First-principles data

## (100) Hf<sub>5</sub>NbIn<sub>2</sub> surface (I4/mmm), 8.7 Å slab
HSE06 results
calculated band-gap energy: 0.00 eV

## ZrNi2Si (P63/mmc), (10-10) surface, 3.4 Å film
BEEF-vdW results
calculated band-gap energy: 0.00 eV

## Mn (P6<sub>3</sub>/mmc)
PBEsol+DMFT results
calculated band-gap energy: 0.00 eV
lab value: Mn (phase not stated): band gap = 0 eV (a metal, no gap)

## EuPdP (P63/mmc), (11-20) surface, 8.2 Å film
HSE06 results
calculated band-gap energy: 0.00 eV

## (001) MgB<sub>4</sub> surface (Pnma), 7.4 Å slab
LDA results
remark: doubtful: the gap is so narrow that the bands may be crossed or inverted
calculated band-gap energy: 0.03 eV

## LiCrBr<sub>4</sub> (P2/m)
HSE06 results
calculated band-gap energy: 2.34 eV

## (110) Y<sub>2</sub>PtIn surface (P4/mmm), 5.0 Å slab
HSE06 results
calculated band-gap energy: 0.00 eV

## NiAu<sub>2</sub> (I4/mmm)
HSE06 results
calculated band-gap energy: 0.00 eV